Crystal & Space group & System & Theory & Remark & Result \\
\hline
H-terminated Si(100)-(2×1) (one H per dimer atom) & - & etch step (*Si)2(*SiH)SiH + Br(g) → (*Si)2(*SiH)Si• + HBr(g) (Br• taking H), 1.18 nm² cell & HSE06-D3(BJ)//r2SCAN+rVV10 & not checked against measurements; the product is barely a minimum; without the halogen atom's spin-orbit coupling & E(adsorbed products) − E(separated reactants) -0.85 eV \\
anatase TiO2 & #141 & complex of O-site F and Ti-site Al (F_O–Al_Ti), charge +1, spin 1/2, about C1 symmetry & HSE06 & a lower, rearranged state exists & total spin population on the Al atoms -0.01 electrons; total spin population on the F atoms 0.01 electrons; total spin population on the O atoms 1.04 electrons; total spin population on the Ti atoms -0.04 electrons \\
excess Au atom in non-crystalline La2O3 & - & charge +1, mean over cells & DD-PBE0 on r2SCAN geometries & not checked against measurements; a learned potential made the glass & Em (10 Å, from lowest-energy site) 2.85 eV \\
zinc-blende CdTe & F-43m & Zr on Cd's site, net spin 0 μB at charge +2 and 1 μB at charge +1 & HISS & this method missed its lab check & double donor level (2+/+) above Ev 0.83 eV; double donor level (2+/+) below Ec 1.02 eV \\
amorphous Ga-Zn oxide (Ga:Zn = 1:1) & - & O atom (neighbours Ga at 1.83 Å (which has 4 O), Ga at 1.87 Å (4 O), Zn at 1.93 Å (3 O); 2.88 Å from the defect) at an O vacancy holding two H (charge 0; as two H on metals; the missing O was bonded to 2 Ga and 1 Zn; nearest metals Ga at 1.8 Å, Ga at 2.1 Å, Zn at 2.1 Å, Ga at 3.5 Å and Zn at 3.7 Å) & r2SCAN ΔSCF & not checked against measurements; a learned potential made the glass & O 1s core-level binding energy shift relative to the O average in the defect-free film 0.45 eV \\
(111) face of bare nickel & - & ordered monolayer of the phosphonic acid C11H23O3P (R-PO(OH)2 → RPO3H* + ½ H2, R = undec-10-enyl), 3.21 molecules per nm², 1 per cell & rev-vdW-DF2 & not checked against measurements; uncertain by about 0.2 μB & spin moment of the ferromagnetic slab after coating minus that before 0.3 μB per molecule \\
elementary step RuF2* → RuF* + F* at the Al/Ru-terminated (110) surface of RuAl & - & - & rev-vdW-DF2 & this method missed its lab check & activation energy (Ea) relative to the adsorbed reactant state 0.64 eV \\
MgO & Fm-3m & Ti on Mg's site next to a vacancy of O, charge -1, spin 3/2, about C4v symmetry, nucleus: Mg with 5 O at 2.12 to 2.13 Å, 3.92 Å from the atom with the most spin & r2SCAN on HSE06 geometries & the isotropic part lacks core polarization & A_iso(²⁵Mg) 6.49 MHz; b(²⁵Mg) = (A∥ − a)/2 0.28 MHz \\
HCl/GeO2(110) (rutile, 2.8 molecules nm⁻² adsorbed on the clean surface) & - & 1.07 nm² cell & rev-vdW-DF2//r2SCAN+rVV10 & sensitive to the slab's thickness & change in vacuum level on surface modification, aligned to the potential in the slab interior -0.26 eV \\
bare TiN(100) & - & Ta atom (in C12H29N3Ta; bonded to 3 N, and to N of the surface) of the adsorbed product of the step Ta(NtBu)(NEt2)3 → Ta(NtBu)(NEt2)2* + NEt2*, coverage 0.86 per nm² & RPBE ΔSCF on r2SCAN+rVV10 geometries & its lab check passed, but had no case like this; its calibration, in a metal, may not carry over; the product may have lower forms; less sure for a transition metal in a compound & Ta 4f7/2 core-level binding energy relative to EF (calibrated against one experimental peak) 23.83 eV \\
solid C2F6Te2 (SMILES FC(F)(F)[Te][Te]C(F)(F)F) & - & molecular crystal, space group P21/c, 4 formula units per primitive cell & rev-vdW-DF2 & this method missed its lab check on differences between like compounds; this functional's sublimation energies depend on the pseudopotentials & static sublimation energy without vibrational contributions 69.4 kJ/mol; molar enthalpy of sublimation at T = 298 K 64.9 kJ/mol; rigid-molecule static sublimation energy (in-crystal molecular geometry) 72.0 kJ/mol; molecular relaxation energy (gas-phase minimum minus isolated molecule at its crystal geometry) -2.6 kJ/mol \\
amorphous 1:4:1 indium-gallium-zinc oxide & - & O atom (bonded to 2 Ga and 1 Zn at 1.87 to 1.93 Å), defect-free, quenched sample 3 & r2SCAN with semicore states & such values missed their lab check; a learned potential made the glass; the sign means little, as η is near 1 & ¹⁷O quadrupole coupling constant (C_Q) 4.51 MHz \\